Calculated properties

Ge4NiPd3 (No. 6) by RPBE → electronic DOS in a window of about ±0.2 eV centered on the Fermi energy 0.320 states/eV per atom
Au3Cu3Sn2 (No. 38), under uniaxial strain of +1.5% in the [100] direction by LDA → electronic DOS in a window of about ±0.2 eV centered on the Fermi energy 0.265 states/eV per atom
InSe2Tl (No. 140), (001) plane strained biaxially by +1.5% by LDA (VWN) → electronic DOS in a window of about ±0.2 eV centered on the Fermi energy 0.253 states/eV per atom
InGa2PBi2 (I-4m2), +3% biaxial strain in the (001) plane, other dimensions held by rev-vdW-DF2 → electronic DOS in a window of about ±0.2 eV centered on the Fermi energy 0.174 states/eV per atom